Simulation summary

trigonal VWZn intermetallic (P3m1, no. 156), under biaxial strain of -1% in the (11-20) plane by SevenNet-0 (machine-learned potential) → energy difference ΔE with respect to the unstrained lattice 2.918 meV per atom, ⟨σ∥⟩ (tension positive) -3.337 GPa
monoclinic Ta2Nb4As3P3 (Cm, no. 8) by DFT-r2SCAN → density of states N(E) averaged over approximately EF ± 0.4 eV 0.224 states/eV per atom
Lu8O8H7F (R3m), at 5 GPa by DFT-PBEsol → reciprocal of the direction-averaged inverse hole effective mass 1.126 m0
rhombohedral lithium bismuth oxide Li7BiO6 (R3, no. 146) by mBJ (remark: doubtful) → reciprocal of the direction-averaged inverse hole effective mass 3.606 m0